Relaxed structures from a DFT study of the reaction CO* → C* + O* on Al/Co-terminated CoAl(110) precovered with 6.6 O per nm²

They can include metastable forms and reference structures, such as a clean host or a free molecule. Learned potentials proposed many of the starting structures, and made any amorphous part.

A slab (Al32Co32O6), relaxed in rev-vdW-DF2 with the first 32 atoms held:
70
Lattice="9.8332 0 0 -3.2777 9.2708 0 0 0 22.5" pbc="T T F"
Al 0 0 6
Co 2.458 0 6
Al 4.917 0 6
Co 7.375 0 6
Co -0.819 2.318 6
Al 1.639 2.318 6
Co 4.097 2.318 6
Al 6.555 2.318 6
Al -1.639 4.635 6
Co 0.819 4.635 6
Al 3.278 4.635 6
Co 5.736 4.635 6
Co -2.458 6.953 6
Al 0 6.953 6
Co 2.458 6.953 6
Al 4.917 6.953 6
Co 0.819 1.159 8.007
Al 3.278 1.159 8.007
Co 5.736 1.159 8.007
Al 8.194 1.159 8.007
Al 0 3.477 8.007
Co 2.458 3.477 8.007
Al 4.917 3.477 8.007
Co 7.375 3.477 8.007
Co -0.819 5.794 8.007
Al 1.639 5.794 8.007
Co 4.097 5.794 8.007
Al 6.555 5.794 8.007
Al -1.639 8.112 8.007
Co 0.819 8.112 8.007
Al 3.278 8.112 8.007
Co 5.736 8.112 8.007
Al 4.928 0.004 9.991
Co 7.361 0.009 9.993
Al 1.647 2.297 9.983
Al 6.55 2.322 9.996
Co 9.001 2.328 9.993
Co 0.821 4.643 10.011
Al 3.296 4.622 10.019
Al 8.194 4.623 9.991
Al 0.016 6.942 9.978
Co 2.452 6.949 10.012
Al 4.939 6.952 9.983
Al -3.262 9.259 9.973
Co 4.092 2.314 10.053
Co 5.737 4.642 10.053
Co -2.442 6.945 10.051
Co -0.807 9.258 10.051
Co -0.855 5.827 11.843
Co 0.776 8.134 11.843
Co 5.773 1.14 11.9
Co 0.706 1.199 11.855
Co 7.405 3.447 11.9
Co 2.367 3.471 11.877
Co 4.072 5.882 11.877
Co 5.661 8.205 11.855
Al 8.164 1.18 12.109
Al -0.081 3.476 12.155
Al 3.251 8.188 12.155
Al 4.824 3.542 12.322
Al 1.58 5.837 12.276
Al 3.177 1.222 12.372
Al 6.463 5.868 12.372
Al -1.78 8.212 12.465
O 4.607 1.967 13.16
O 1.174 4.312 13.153
O 6.237 4.272 13.16
O -1.94 6.581 13.193
O 2.882 6.727 13.153
O -0.296 8.906 13.193
